Calculated properties

When the reaction O-H* + Hf(MeCp)2Me(OMe) → O-Hf(MeCp)2(OMe)* + CH4 (Hf(MeCp)2Me(OMe) = methoxo(methyl)bis(methylcyclopentadienyl)hafnium) at a full inhibitor layer of (dimethylamino)trimethylsilane (bound by SiMe3(NMe2) + H* → SiC3H9* + C2H7N; 2.5 per nm²) on amorphous HfO2 surface with an OH density of 6.7 nm⁻² (10 Pa gas pressure, 1.19 nm² cell) is calculated with transition-state theory on r2SCAN+rVV10 (remark: not checked against measurements; a spectator ligand has slipped on or left its metal; a surface atom is drawn up, over an unknown barrier; one patch of a glass that a learned potential made; with estimated vibrations), the log10 of the net rate per site in s⁻¹, ignoring competing reactions (150 °C) is -27.3, the log10 of the net rate per site in s⁻¹, ignoring competing reactions (250 °C) is -23.0 and the log10 of the net rate per site in s⁻¹, ignoring competing reactions (350 °C) is -20.1. We ran LDA on wurtzite GaN with Dy on 25% of the cation sites (stress-free, one quasi-random Ga36Dy12N48 cell) (remark: the same calculation in r2SCAN+rVV10 missed its lab check) and found that its optical permittivity perpendicular to c is 6.37 and its optical permittivity along c is 6.45.